Calculated properties

formula; symmetry; case; theory; remark; result
Rb₃Na₃As₂; R3̄m, rhombohedral; -; r2SCAN+SOC; -; formation energy from the elements -0.4 eV per atom
BeZn₃Te₄; I4̄2m, tetragonal; +1% biaxial strain in the (001) plane; WC; -; calculated direct gap E_g,dir 1.714 eV
CdIn₂SnO₆; R3̄, rhombohedral; -; TM; -; formation energy from the elements -1.6 eV per atom
K3RbBeAs2; R3m; on the lattice of K3RbBeP2; DFT-r2SCAN; without LO-TO splitting; highest Γ-point phonon frequency 820 cm⁻¹
TiGe; P6₃/mmc, hexagonal; -; vdW-DF-C09; without LO-TO splitting; highest Γ-point phonon frequency 326 cm⁻¹
RaSrO2; R-3m; -; SCAN+rVV10; -; average volume per atom 20 Å³/atom
Ti₃Mn₂Fe; P4/mmm, tetragonal; -; DFT (LDA); -; "density of states N(E) averaged over approximately E_F ± 0.2 eV 0.901 states/eV per atom; largest single-site spin moment (m_max) 0.000 μB"
V5Fe3; Cmmm; -; DFT-PBEsol; -; average volume per atom 12 Å³/atom